r²SCAN predicts that WFe$_5$Al$_4$ (#123) has a heat of formation of -0.13 eV atom⁻¹.
r²SCAN gives Zr$_5$GaGe$_3$ (#193) a heat of formation of -0.83 eV atom⁻¹.